Computed values

Task: estimate the vdW-DF3-opt2 result for honeycomb lithium iridate.
Answer: net magnetic moment 0.16 μB/atom

Q: What does PBE+D3 give for cubic perovskite barium iridate?
A: The net magnetic moment is 0.00 μB/atom.
As measured, BaIrO3 (9R, C2/m) has a saturation moment per atom of 0.006 μB (single crystal, weak ferromagnetism, approximate, below Tc).